We ran r2SCAN meta-GGA on TaRuAs (F-43m) and found that its theoretical smallest direct gap including spin–orbit coupling (SOC) is 1.32 eV.
When AlGeTe (R-3m) is calculated with r2SCAN+rVV10, the average on-site force constant of Al is 143 N/m, the average on-site force constant of Ge is 175 N/m and the average on-site force constant of Te is 114 N/m.
When ScCoGe (Pnma) is calculated with r2SCAN meta-GGA, the axial strain ε_a (%) at a volume strain of 1% is 0.42, the percentage b-axis strain at 1% volumetric strain is 0.29 and the percent change in lattice parameter c per 1% change in volume is 0.29.
We ran r2SCAN meta-GGA on ZnAl2S4 (I-42m) and found that its frequency of the strongest IR mode is 413 1/cm, its intensity of the strongest infrared line is 881 km/mol, its sum of infrared (IR) band intensities is 2849 km/mol and its maximum polar-mode LO frequency ω_LO is 527 1/cm.